First-principles data

When the reaction aniline → NHPh* + H* (by N-H scission, opening one of the surface's Si-O bonds) on methyl-functionalized amorphous SiO₂ (model of SiOCH) with 2.8 Si-CH₃/nm² and 1.4 OH/nm² (A = 1.45 nm², P = 10 Pa) is calculated with transition-state theory on HSE06-D3(BJ)//r2SCAN+rVV10 (remark: r2SCAN+rVV10 missed its lab check on sticking probabilities; one patch of a glass that a learned potential made; the slab may have a lower form), the Arrhenius activation energy of the reaction from the adsorbed state (250 °C) is 1.39 eV, the log10 of the rate constant of the reaction from the adsorbed state in s⁻¹ (250 °C) is -1.2, the log10 of the reverse rate constant in s⁻¹ (250 °C) is 2.9 and the log10 of the forward rate per site in s⁻¹, ignoring the reverse reaction (250 °C) is -5.4.
We ran PBE0-D3(BJ)//ωB97X-D3(BJ) on dissociative electron attachment to gas-phase RuF(OH) yielding F⁻ and Ru(OH) (remark: not checked against measurements) and found that its thermochemical threshold energy at 0 K is 1.86 eV.
When a single Cu adatom on Mo(110) with Ga in a quarter of its top layer is calculated with transition-state theory on PBEsol with r2SCAN+rVV10's prefactor (remark: not checked against measurements; the added element's arrangement is assumed; the prefactor is assumed, and may be tenfold off), the rate per path of exchange with a surface atom (25 °C) is 0.00056 s⁻¹, the rate per path of exchange with a surface atom (100 °C) is 0.68 s⁻¹, the rate per path of exchange with a surface atom (250 °C) is 2200 s⁻¹ and the rate per path of exchange with a surface atom (400 °C) is 200000 s⁻¹.
When a surface Ni atom (bonded to 6 Al and 4 Ni, and to Ga of the adsorbate; 0.2 Å below the adsorbate-free surface's top heavy atom) beside intact adsorbed GaCl3 on pristine NiAl(110) (adsorption density 1.08 nm⁻²) is calculated with r2SCAN ΔSCF on r2SCAN+rVV10 geometries (remark: its lab check passed, but had no case like this; at best metastable, as a reacted form is lower), the core-level Ni 2p3/2 binding energy (from the Fermi level, calibrated to one measured line) is 853.19 eV, the core-level Ni 2p3/2 binding-energy shift (relative to the substrate's own line) is 0.32 eV, the initial-state part of the Ni 2p3/2 shift (relative to the substrate's own line) is 0.29 eV and the final-state (screening) part of the Ni 2p3/2 shift (relative to the substrate's own line) is 0.03 eV.
When the gas-phase reaction Si(CH3)2(N(CH3)2)2 + SiH3OH → Si(CH3)2(OSiH3)(N(CH3)2) + HN(CH3)2 (second reactant: a molecular model of a lone silanol, in its smallest model; surface modeled: silica) is calculated with PBE0-D3(BJ)//ωB97X-D3(BJ) (remark: not checked against measurements; part of the path wasn't followed, so the barrier may be higher), the activation enthalpy at 298 K (from separated reactants, singlet path) is 41.9 kJ/mol.
When adsorption structure of CH₂ on bare, non-hydroxylated m-ZrO₂(1̄11) (0.75 intact molecules per nm²) is calculated with r2SCAN+rVV10, the net Bader charge on the adsorbate is 0.11 e, the vacuum level shift on adsorption is 0.00 eV and the magnitude of the adsorbate's Hirshfeld spin moment is 0.00 μB.
We ran harmonic transition-state theory on RPBE//rev-vdW-DF2 on the reaction CHCN* → CH* + CN* on Co(0001) and found that its log10 of the forward rate constant in s⁻¹ (200 °C) is 5.5, its log10 of the forward rate constant in s⁻¹ (300 °C) is 6.7, its log10 of the forward rate constant in s⁻¹ (400 °C) is 7.6 and its log10 of the backward rate constant in s⁻¹ (300 °C, per site at unit coverages) is 4.1.
We ran ωB97M-V//ωB97X-D3(BJ) on bond cleavage in gaseous WHF₂⁻ yielding WHF⁻ and a neutral F atom (remark: not checked against measurements; a ground state's spin is unsure) and found that its dissociation energy at 0 K is 5.83 eV.
When gas-phase NH₃ activation by Ru(CO)₃ through oxidative addition to yield RuH(NH₂)(CO)₃ is calculated with PW6B95-D3(BJ)//ωB97X-D3(BJ) (remark: the same calculation in ωB97M-V missed its lab check on transition metals' reaction enthalpies), the reaction enthalpy at 298 K is -108.6 kJ/mol.
We ran PW6B95-D3(BJ)//ωB97X-D3(BJ) on the product complex of the gas-phase reaction Hf(CH3O)(MeCp)2(CH3) + Si(OH)(NH2)3 → Hf(OSi(NH2)3)(CH3O)(MeCp)(CH3) + MeCpH (singlet; second reactant: a molecular model of a silanol on nitride; surface modeled: silicon nitride; MeCpH: 1-methylcyclopentadiene) (remark: not checked against measurements) and found that its enthalpy at 298 K relative to the separated reactants is -43.7 kJ/mol.
When a wurtzite GaN(0001) thin film sandwiched between WSi₂(110) electrodes under short-circuit conditions (8 cation planes thick, tetragonal WSi2 strained to fit the film, abrupt single-domain model, planes counted from the interface that the polarization points away from) is calculated with r2SCAN+rVV10 (remark: not checked against measurements; the electrode is strained by up to 6.1%; an electrode reconstructed), the out-of-plane polar cation-anion offset in cation plane 7 is 0.65 Å and the out-of-plane polar cation-anion offset in cation plane 8 is 0.70 Å.
When an H on metal at an O vacancy holding one H (charge -1; with two electrons trapped on metals) in a-InGaZnO₄ obtained at a quenching rate of 3 K ps⁻¹ is calculated with LAK on r2SCAN geometries (remark: such values missed their lab check, which had only other elements; a learned potential made the glass; some sites may ionize in a larger cell; some sites include a lasting rearrangement of the glass; most sites are probably less stable than at charge +1), the size of the quadrupole coupling C_Q of ²H (mean over 19 sites) is 0.063 MHz, the size of the quadrupole coupling C_Q of ²H (lowest of 19 sites) is 0.040 MHz, the size of the quadrupole coupling C_Q of ²H (highest of 19 sites) is 0.094 MHz, the scatter (1σ) of the size of the quadrupole coupling C_Q of ²H (over 19 sites) is 0.017 MHz, the size of the quadrupole coupling C_Q of ²H (mean over the 3 sites where it's bonded to 1 Ga) is 0.089 MHz and the size of the quadrupole coupling C_Q of ²H (mean over the 4 sites where it's bonded to 1 Ga and 1 Zn) is 0.072 MHz.
We ran LDA on monoclinic P21/c Hf₀.₅Zr₀.₅O₂ with uncompensated V_O on 1.56% of the O sites (in-plane lattice fixed to the polar phase's (111) plane at +2% biaxial strain, most stable orientation of this phase, one Hf₁₆Zr₁₆O₆₃ special quasirandom structure) (remark: not checked against measurements) and found that its mean static permittivity (at fixed strain) is 19.7, its static permittivity normal to the film (at fixed strain, with its long axis at about 55° to the film's normal, its twofold axis at about 55° to the film's normal and the normal within its obtuse angle) is 20.3, its mean optical permittivity is 5.53, its lowest principal static permittivity (at fixed strain) is 16.5, its middle principal static permittivity (at fixed strain) is 20.9 and its highest principal static permittivity (at fixed strain) is 21.8.
When InPd₂ (space group Pnma) (structure optimized with r2SCAN, axes chosen so that c > a > b) is calculated with HSE, the ballistic conductance per area (across the (001) plane) is 0.662 ×10¹⁵ S/m², the ballistic conductance per area (across the (100) plane) is 0.433 ×10¹⁵ S/m², the ballistic conductance per area (across the (010) plane) is 0.594 ×10¹⁵ S/m², the ballistic conductance per area (across the (110) plane) is 0.548 ×10¹⁵ S/m², the ballistic conductance per area (across the (101) plane) is 0.494 ×10¹⁵ S/m² and the ballistic conductance per area (across the (011) plane) is 0.650 ×10¹⁵ S/m².
We ran optB88-vdW//r2SCAN+rVV10 on (2,4-dimethylpentadienyl)(ethylcyclopentadienyl)ruthenium adsorbed on a full inhibitor layer of ethanol (bound by EtOH → C2H5O* + ½ H2; 6.7 per nm²), less one molecule per cell, on pristine TiN(100) (1.78 nm² supercell) (remark: not checked against measurements) and found that its molecular adsorption energy (negative if bound) is -0.91 eV.
We ran r²SCAN on interstitial oxygen complexed with interstitial oxygen in beta-Si₃N₄ (space group P6₃/m) (charge 0, C1 symmetry, local vibrational mode: the highest of 2 found about its light atoms, mainly a stretch of N-N) (remark: further local modes may be missing) and found that its harmonic wavenumber is 1596 cm-1, its harmonic wavenumber (¹⁵N in place of ¹⁴N at the defect's N) is 1567 cm-1 and its harmonic wavenumber (¹⁵N in place of ¹⁴N at an N 1.24 Å from the defect's N) is 1572 cm-1.
We ran LDA on Pb-doped monoclinic Hf₀.₅Zr₀.₅O₂ (P21/c) with Pb on 9.38% of cation sites and charge-compensating vacancies on 4.69% of O sites (relaxed lattice parameters and positions (zero stress), one Zr₁₅Hf₁₄Pb₃O₆₁ SQS, no configurational averaging) (remark: not checked against measurements) and found that its energy relative to the polar Pca21 phase is -2.2 meV per formula unit.
We ran transition-state theory on ωB97M-V//r2SCAN+rVV10 on the reaction N-H* + N-AlMe(OiPr)* → (N)2Al(OiPr)* + CH4 (later ligand exchange; following N-H* + AlMe2(OiPr) → N-AlMe(OiPr)* + CH4; the grafted Al is bonded to one N and one NH2 of the surface) on AlN(10-10), with one NH2 on each top Al and one H on each top N (0.93 nm² cell) (remark: r2SCAN+rVV10 missed its lab check on barriers; may be largely strain) and found that its log10 of the rate constant of crossing the barrier in s⁻¹ (100 °C) is -10.3, its log10 of the rate constant of crossing the barrier in s⁻¹ (200 °C) is -5.5, its log10 of the rate constant of crossing the barrier in s⁻¹ (300 °C) is -2.3 and its log10 of the rate constant of crossing the barrier in s⁻¹ (400 °C) is -0.1.
We ran r2SCAN+rVV10 on rescaled r2SCAN geometries on O trapped at a vacancy of N in TiAlN2 (space group I41/amd) (O next to 3 Al and 3 Ti, including the vacancy's formation, O taken from O2 gas, removed N referred to the pure element) (remark: not checked against measurements) and found that its solution energy (without zero-point energy) is -1.70 eV and its solution energy (with zero-point energy from r2SCAN) is -1.67 eV.
When dissociation of adsorbed CH₃CC into CH₂CC* and H* on Si-terminated t-MoSi₂(112) (tetragonal) is calculated with harmonic transition-state theory on RPBE//rev-vdW-DF2 (remark: the surface itself rearranges), the log10 of the forward rate constant in s⁻¹ (200 °C) is -5.4, the log10 of the forward rate constant in s⁻¹ (300 °C) is -2.2, the log10 of the forward rate constant in s⁻¹ (400 °C) is 0.1 and the log10 of the backward rate constant in s⁻¹ (300 °C, per site at unit coverages) is 0.3.
When a free-standing (110) slab of polar orthorhombic (Pca21) Hf₀.₅Zr₀.₅O₂ with 8 cation layers (c-axis polarization, plane-by-plane Hf/Zr alternation, top and bottom each with 2 × (2 F in place of one O) per 37 Å² cell) is calculated with r2SCAN+rVV10 (remark: not checked against measurements; the k-mesh can miss a band edge), the ionisation energy (mean of both faces) is 9.69 eV, the electron affinity (mean of both faces) is 4.97 eV and the calculated band gap (counting any surface states) is 4.72 eV.
We ran PBEsol on r2SCAN geometries on substitutional ruthenium on the carbon site in Ti₃SiC₂ (space group P6₃/mmc) (remark: not checked against measurements) and found that its solution energy (against bulk Ru and diamond) is 5.74 eV.
We ran rev-vdW-DF2//r2SCAN+rVV10 on the reaction Hf(NMe2)4 → Hf(NMe2)3* + NMe2* (Hf(NMe2)4 = tetrakis(dimethylamido)hafnium) on clean CoSi₂(111) terminated by a Si-Co-Si trilayer (1.10 nm² supercell) (remark: not checked against measurements) and found that its reaction energy (from the separated reactants to the adsorbed products) is -2.90 eV.
We ran GGA-PBEsol on Hf₀.₅Zr₀.₅O₂ (Pca2₁) doped with Ti at 12.5% of the cation sublattice (single-domain (001) epitaxial film at 0% in-plane biaxial strain, single Hf₁₄Zr₁₄Ti₄O₆₄ SQS, 1 ∥ long axis, 3 ∥ polarization defined relative to the fluorite phase) (remark: not checked against measurements) and found that its piezoelectric constant e33 is -2.07 C/m², its piezoelectric constant e31 is -3.23 C/m², its piezoelectric constant e32 is -2.40 C/m², its piezoelectric constant e15 is -0.53 C/m² and its piezoelectric constant e24 is 0.75 C/m².